{"compound": "cubic RuAl", "space_group": "Pm3̄m", "system": "H at a vacancy of Ru near Ru on Al's site", "method": "DFT-PBEsol", "remark": "not checked against measurements; it's magnetic in only some functionals", "relative formation energy of H (most stable site = 0) under extreme Ru-rich conditions, at which a native defect forms at no energy cost [eV]": 1.43, "relative formation energy of H (most stable site = 0) under extreme Al-rich conditions, at which a native defect forms at no energy cost [eV]": 2.57, "relative formation energy of H (most stable site = 0) at chemical potentials midway between the two limits [eV]": 2.00}